First-principles data

With DFT-r2SCAN, we obtain for CuPd (Pm-3m) (stretched along [111], otherwise unconstrained) (remark: past the first instability in r2SCAN) a distance between the Cu-Pd neighbours that the load stretches most (at 25% tensile strain) of 3.226 Å.